LiMg2In [Pmmn], temperature: 800; PET-OMat; average linear CTE (300–800 K, MD with a universal MLIP): 35.1 ×10⁻⁶ K⁻¹; axial CTE anisotropy α_max − α_min (300–800 K, universal MLIP MD): 15.5 ×10⁻⁶ K⁻¹